| formula | case | method | remark | ΔE_seg of the lowest-energy segregation site vs. the most stable bulk Al site (negative = favourable) [eV] |
|---|---|---|---|---|
| O in fcc Al (at the Σ3 (112)[1-10] STGB) | segregant areal density 1.28 nm^-2 | RPBE | the same calculation in r2SCAN missed its lab check | -0.14 |